## bare (-111) surface of monoclinic HfO2, reaction Hf(acac)4* + 4 H* (on O) → Hf vacancy holding 4 H + Hf(acac)4(g) at a top Hf atom (originally bonded to 6 O), 1.31 nm² cell
r2SCAN+rVV10 results
remark: not checked against measurements; a state may be metastable; crowded by its periodic images
ΔE_des of the etch product: 4.14 eV

## F-terminated bixbyite In2O3(111) (3.4 F nm⁻²), reaction In(NH2)* + 2 F* → In vacancy + InF2(NH2)(g) at a top In atom (originally bonded to 3 O and 3 F), 1.78 nm² cell
r2SCAN+rVV10 results
remark: not checked against measurements
ΔE_des of the etch product: 6.38 eV

## α-AlF3(01-12) at its sixfold site, reaction Al(OH)3* → Al vacancy + Al(OH)3(g) at a top Al atom (originally bonded to 6 F), 1.92 nm² cell
HSE06-D3(BJ)//r2SCAN+rVV10 results
remark: not checked against measurements; a state may be metastable
ΔE_des of the etch product: 6.35 eV

## HfF4 surface with (100) orientation, reaction Hf(tfac)3* + F* → Hf vacancy + HfF(tfac)3(g) (tfac = trifluoroacetylacetonate) at a top Hf atom (originally bonded to 6 F), 1.52 nm² cell
rev-vdW-DF2//r2SCAN+rVV10 results
remark: not checked against measurements; a state may be metastable; crowded by its periodic images
ΔE_des of the etch product: 2.82 eV

## GaF3(01-12), fivefold site, reaction Ga(Me2amd)3* → Ga vacancy + Ga(Me2amd)3(g) (Me2amd = N,N'-dimethylacetamidinate) at a top Ga atom (originally bonded to 5 F), 2.01 nm² cell
ωB97M-V//r2SCAN+rVV10 results
remark: not checked against measurements; a state may be metastable
ΔE_des of the etch product: 4.63 eV

## LaF3 surface with (0001) orientation, reaction La(tfac)* + 2 F* → La vacancy + LaF2(tfac)(g) (tfac = trifluoroacetylacetonate) at a top La atom (originally bonded to 9 F), 1.33 nm² cell
HSE06-D3(BJ)//r2SCAN+rVV10 results
remark: not checked against measurements
ΔE_des of the etch product: 5.64 eV

## MnCl2(10-14), reaction Mn(PEt3)* + 2 Cl* → Mn vacancy + MnCl2(PEt3)(g) at a top Mn atom (originally bonded to 5 Cl), 1.58 nm² cell
HSE06-D3(BJ)//r2SCAN+rVV10 results
remark: not checked against measurements
ΔE_des of the etch product: 3.24 eV

## β-ZrF4(100) surface, reaction Zr(PEt3)* + 4 F* → Zr vacancy + ZrF4(PEt3)(g) at a top Zr atom (originally bonded to 6 F), 1.54 nm² cell
HSE06-D3(BJ)//r2SCAN+rVV10 results
remark: not checked against measurements
ΔE_des of the etch product: 4.01 eV